DFT results

We ran r2SCAN on YRh2Si2 in I4/mmm (at 4 GPa) and found that its relative volume change is -2.268 %.

When Cr in Im-3m is calculated with PBE, the bulk modulus B0 is 260 GPa. Experiment gives Cr (Im-3m) a bulk modulus of 162 GPa (bcc, polycrystal).

We ran PBEsol on CdZrO3 in R3c, no. 161 (remark: without LO-TO splitting) and found that its highest phonon wavenumber at q = 0 (without LO–TO splitting) is 743 cm-1.

When Mg2TiGeO6 in R3, no. 146 is calculated with LAK, the E_form is -2.8 eV per atom.

When β-tridymite SiO2 (+2.4% uniaxial strain along [11-20], other dimensions held) is calculated with PBEsol, the strain energy Es is 6.615 meV/atom and the uniaxial stress σ (positive in tension) is 5.247 GPa.

When WSeS in Cm, no. 8 (-1% biaxial strain in the (001) plane) is calculated with PET-OMAD-S+D3(BJ) (machine-learned potential), the mean atomic volume is 17 Å³ per atom.

When HfZrN2 in P4/mmm (+1% uniaxial strain along [100]) is calculated with r2SCAN, the calculated electronic band gap is 0.0 eV.

When Nb2CSn MAX phase is calculated with WC (remark: doubtful: it includes the strain energy of another functional's geometry), the E_form is -0.5 eV per atom.